Computed values

Within ωB97M-V//r2SCAN+rVV10, trisilylamine adsorbed on Si0.5Ge0.5(100)-(2×1), with one H on each dimer atom (not dissociated, surface concentration 0.82E14 cm-2) (remark: not checked against measurements; one random arrangement of the alloy) is found to have an adsorption energy (negative if bound) of -0.59 eV.